S$_3$Se$_3$Sn$_4$Te$_2$ in P3m1, No. 156 by HSE06 => density of states within about 0.4 eV of the Fermi level 0.165 states/eV per atom